We ran r2SCAN meta-GGA on Sc3RuB7 (space group Cmcm) and found that its volume-specific absorption cross-section σ_abs/V of a small sphere in H₂O (400–700 nm) is 12 μm²/μm³ and its volume-specific absorption cross-section σ_abs/V of a small sphere in H₂O (700–1350 nm) is 5.2 μm²/μm³. When Sr2IrIn3 (space group P63/mmc) is calculated with r2SCAN meta-GGA, the bulk modulus B is 62 GPa.